Nb impurity at the Σ5 (210)[001] symmetric tilt grain boundary in face-centered cubic Ir, solute coverage of one atom per 0.83 nm² by RPBE (remark: the same calculation in r2SCAN missed its lab check) -> segregation energy from a substitutional site in bulk Ir (negative if bound) (most stable site) -0.19 eV